First-principles data

MgGe$_{4}$V$_{2}$O$_{12}$ [P1, triclinic] was studied in r²SCAN+U, where its avg. Bader vol. (Mg) equals 5.1 Å3, its avg. Bader vol. (Ge) equals 7.7 Å3, its avg. Bader vol. (V) equals 8.2 Å3 and its avg. Bader vol. (O) equals 14.7 Å3.
Within r²SCAN+rVV10, RbTiICl4 [C2/m] is found to have an avg. Bader vol. (Rb) of 29.0 Å3, an avg. Bader vol. (Ti) of 9.3 Å3, an avg. Bader vol. (I) of 52.4 Å3 and an avg. Bader vol. (Cl) of 33.3 Å3.
GaRh$_{3}$ [Pmmn, orthorhombic] was studied in r2SCAN, where its avg. Bader vol. (Rh) equals 14.7 Å3 and its avg. Bader vol. (Ga) equals 10.9 Å3.
Within r2SCAN, ScLiTeS$_{4}$ [Imma, orthorhombic] is found to have an avg. Bader vol. (Li) of 3.9 Å3, an avg. Bader vol. (Sc) of 10.1 Å3, an avg. Bader vol. (Te) of 19.4 Å3 and an avg. Bader vol. (S) of 30.9 Å3.
Within r2SCAN, RhVGe [Pnma, orthorhombic] is found to have an avg. Bader vol. (V) of 10.9 Å3, an avg. Bader vol. (Rh) of 17.7 Å3 and an avg. Bader vol. (Ge) of 15.2 Å3.
Within r²SCAN+rVV10, Ca$_{2}$Ba$_{2}$P$_{2}$O [I4/mmm, tetragonal] is found to have an avg. Bader vol. (Ba) of 28.8 Å3, an avg. Bader vol. (Ca) of 13.1 Å3, an avg. Bader vol. (P) of 39.5 Å3 and an avg. Bader vol. (O) of 15.2 Å3.
Cu$_{6}$BaAs$_{2}$ [P4/mmm, tetragonal] was studied in r2SCAN, where its avg. Bader vol. (Ba) equals 26.3 Å3, its avg. Bader vol. (Cu) equals 12.8 Å3 and its avg. Bader vol. (As) equals 24.4 Å3.
Within r2SCAN, YNiSn2 [Pnma] is found to have an avg. Bader vol. (Y) of 16.5 Å3, an avg. Bader vol. (Ni) of 16.9 Å3 and an avg. Bader vol. (Sn) of 26.6 Å3.
RbBiCuBr6 [P1] was studied in r²SCAN+U+rVV10, where its avg. Bader vol. (Rb) equals 29.6 Å3, its avg. Bader vol. (Bi) equals 22.3 Å3, its avg. Bader vol. (Cu) equals 12.9 Å3 and its avg. Bader vol. (Br) equals 39.7 Å3.
In$_{2}$Y$_{3}$La [Pmc2$_{1}$, orthorhombic] was studied in r2SCAN, where its avg. Bader vol. (La) equals 28.5 Å3, its avg. Bader vol. (Y) equals 20.7 Å3 and its avg. Bader vol. (In) equals 43.3 Å3.
Within r2SCAN, GaPd$_{6}$La$_{2}$ [P$\bar{3}$m1, trigonal] is found to have an avg. Bader vol. (La) of 20.2 Å3, an avg. Bader vol. (Pd) of 19.6 Å3 and an avg. Bader vol. (Ga) of 13.6 Å3.
AgCa$_{2}$F$_{6}$ [P4$_{2}$/mnm, tetragonal] was studied in r2SCAN, where its avg. Bader vol. (Ag) equals 15.7 Å3, its avg. Bader vol. (Ca) equals 12.0 Å3 and its avg. Bader vol. (F) equals 16.5 Å3.
Within r2SCAN, Hf$_{5}$ScN$_{5}$ [C2/m, monoclinic] is found to have an avg. Bader vol. (Sc) of 8.7 Å3, an avg. Bader vol. (Hf) of 13.5 Å3 and an avg. Bader vol. (N) of 12.3 Å3.
Within r2SCAN, Ir$_{2}$TiY$_{2}$ [C2/c, monoclinic] is found to have an avg. Bader vol. (Y) of 16.1 Å3, an avg. Bader vol. (Ti) of 13.9 Å3 and an avg. Bader vol. (Ir) of 29.7 Å3.
Ti$_{4}$SiN$_{2}$ [Cmcm, orthorhombic] was studied in r2SCAN, where its avg. Bader vol. (Ti) equals 9.8 Å3, its avg. Bader vol. (Si) equals 21.7 Å3 and its avg. Bader vol. (N) equals 11.8 Å3.
SnZnLi$_{2}$Te$_{4}$ [Pc, monoclinic] was studied in r²SCAN+rVV10, where its avg. Bader vol. (Li) equals 4.0 Å3, its avg. Bader vol. (Zn) equals 17.0 Å3, its avg. Bader vol. (Sn) equals 25.7 Å3 and its avg. Bader vol. (Te) equals 49.4 Å3.